Simulation summary

With PBEsol, harmonic, we obtain for cubic Ca2ReH6 [Fm-3m] (element: H) a PBEsol rms displacement of H along one axis at 298 K of 0.178 Å.